At the PBEsol level, PbNaO2 (P4/mmm, #123) shows an elastic stiffness constant C13 of 42.41 GPa, an elastic stiffness constant C33 of 310.5 GPa and an elastic stiffness constant C44 of 49.71 GPa.

According to GFN1-xTB (tight binding), CSi13 (R3) has an elastic stiffness constant C13 of 54.18 GPa, an elastic stiffness constant C33 of 186.8 GPa, an elastic stiffness constant C44 of 46.29 GPa, an isotropic Poisson ratio (VRH) of 0.274, a Vickers hardness (empirical model) of 7.853 GPa and a v_L (polycrystal) of 8.650 km s⁻¹.